Calculations on ordered Zr0.5Ti0.5Si (100) (space group No. 31) (d_slab = 9.2 Å) with DFT (PBEsol) yield a mean distance to the nearest neighbour of 2.494 Å, a distance between the film's outermost nuclei of 7.541 Å and a shortest distance between two atoms of 2.380 Å.
With DFT (PBEsol), we obtain for beta-Ge3N4 (0001) (d_slab = 4.6 Å) a mean distance to the nearest neighbour of 1.804 Å, a distance between the film's outermost nuclei of 3.886 Å and a shortest distance between two atoms of 1.750 Å.
Calculations on Si2GeN4 (010) (space group No. 11) (d_slab = 6.0 Å) with DFT (PBE) yield a mean distance to the nearest neighbour of 1.698 Å, a distance between the film's outermost nuclei of 4.967 Å and a shortest distance between two atoms of 1.617 Å.
Calculations on Ti3O2 (10-11) (space group No. 167) (d_slab = 8.4 Å) with DFT (PBEsol) yield a mean distance to the nearest neighbour of 1.998 Å, a distance between the film's outermost nuclei of 7.308 Å and a shortest distance between two atoms of 1.907 Å.
Calculations on monoclinic Nb6C5 (110) (d_slab = 13.6 Å) with DFT (PBE) yield a mean distance to the nearest neighbour of 2.109 Å, a distance between the film's outermost nuclei of 12.58 Å and a shortest distance between two atoms of 2.030 Å.
Calculations on ZnSnO3 (001) (space group No. 12) (d_slab = 15.3 Å) with DFT (PBE) yield a mean distance to the nearest neighbour of 1.992 Å, a distance between the film's outermost nuclei of 14.47 Å and a shortest distance between two atoms of 1.897 Å.
Calculations on Fe2Si (10-10) (space group No. 164) (d_slab = 13.6 Å) with DFT (PBE) yield a mean distance to the nearest neighbour of 2.374 Å, a distance between the film's outermost nuclei of 12.54 Å and a shortest distance between two atoms of 2.345 Å.
Calculations on Zn3SeTe2 (100) (space group No. 44) (d_slab = 4.2 Å) with DFT (PBEsol) yield a mean distance to the nearest neighbour of 2.442 Å, a distance between the film's outermost nuclei of 2.725 Å and a shortest distance between two atoms of 2.369 Å.
With DFT (PBEsol), we obtain for η-AuSn4 (001) (space group No. 68) (d_slab = 12.9 Å) a mean distance to the nearest neighbour of 2.777 Å, a distance between the film's outermost nuclei of 11.52 Å and a shortest distance between two atoms of 2.697 Å.
Calculations on MnFeNi2 (100) (space group No. 119) (d_slab = 3.5 Å) with DFT (PBEsol) (remark: not the ground state) yield a mean distance to the nearest neighbour of 2.359 Å, a distance between the film's outermost nuclei of 2.546 Å and a shortest distance between two atoms of 2.335 Å.
With DFT (PBEsol), we obtain for cubic AlP (110) (d_slab = 11.6 Å) a mean distance to the nearest neighbour of 2.344 Å, a distance between the film's outermost nuclei of 10.05 Å and a shortest distance between two atoms of 2.322 Å.
With DFT (PBE), we obtain for the (001) surface of Mg2Cd (space group Cmcm) (7.6 Å film) a mean distance to the nearest neighbour of 3.075 Å, a distance between the film's outermost nuclei of 5.405 Å and a shortest distance between two atoms of 3.035 Å.
Calculations on the (100) surface of CrCoCu (space group Imm2) (5.0 Å film) with DFT (PBEsol) (remark: doubtful) yield a mean distance to the nearest neighbour of 2.289 Å, a distance between the film's outermost nuclei of 4.094 Å and a shortest distance between two atoms of 2.186 Å.
Calculations on SnOS (001) (space group No. 198) (d_slab = 11.5 Å) with DFT (PBEsol) yield a mean distance to the nearest neighbour of 2.167 Å, a distance between the film's outermost nuclei of 10.95 Å and a shortest distance between two atoms of 1.969 Å.
Calculations on ordered W0.5Mo0.5Si2 (110) (space group No. 67) (d_slab = 5.9 Å) with DFT (PBEsol) yield a mean distance to the nearest neighbour of 2.426 Å, a distance between the film's outermost nuclei of 5.364 Å and a shortest distance between two atoms of 2.335 Å.
With DFT (PBEsol), we obtain for a (110) film of PdZnAl (about 8 Å thick, with Ga for the outermost Zn) a mean distance to the nearest neighbour of 2.489 Å, a height between the outermost atoms of 6.416 Å and a distance from a replaced site to the nearest atom of the rest of the film of 2.468 Å.
Calculations on a freestanding sheet of TlGaTeS (space group No. 160) (4-layer) with PBE+D3(BJ) yield a mean distance to the nearest neighbour of 2.604 Å, a height between the outermost atoms of 29.89 Å and a mean spacing of the layers of 8.210 Å.
Calculations on the (0001) surface of MoAlSi (space group P3212) (4.4 Å film) with DFT (PBEsol) yield a mean distance to the nearest neighbour of 2.524 Å, a distance between the film's outermost nuclei of 2.594 Å and a shortest distance between two atoms of 2.434 Å.
With DFT (PBE), we obtain for zinc-blende CdSe (110) (d_slab = 8.8 Å) a mean distance to the nearest neighbour of 2.631 Å, a distance between the film's outermost nuclei of 7.001 Å and a shortest distance between two atoms of 2.623 Å.
Calculations on FePtNi2 (110) (space group No. 74) (d_slab = 8.5 Å) with DFT (PBEsol) yield a mean distance to the nearest neighbour of 2.484 Å, a distance between the film's outermost nuclei of 6.430 Å and a shortest distance between two atoms of 2.424 Å.
With DFT (LDA), we obtain for LiZnSb (11-20) (space group No. 186) (d_slab = 6.5 Å) a mean distance to the nearest neighbour of 2.630 Å, a distance between the film's outermost nuclei of 4.811 Å and a shortest distance between two atoms of 2.581 Å.
With DFT (PBE), we obtain for ordered W0.5Mo0.5 (010) (space group No. 65) (d_slab = 9.0 Å) a mean distance to the nearest neighbour of 2.684 Å, a distance between the film's outermost nuclei of 6.593 Å and a shortest distance between two atoms of 2.679 Å.
With DFT (r2SCAN), we obtain for the (001) surface of wulfenite (PbMoO4) (space group I41/a) (9.0 Å film) a mean distance to the nearest neighbour of 1.901 Å, a distance between the film's outermost nuclei of 7.779 Å and a shortest distance between two atoms of 1.738 Å.
With DFT (PBEsol), we obtain for InGaAlSb3 (11-20) (space group No. 156) (d_slab = 4.4 Å) a mean distance to the nearest neighbour of 2.652 Å, a distance between the film's outermost nuclei of 3.082 Å and a shortest distance between two atoms of 2.607 Å.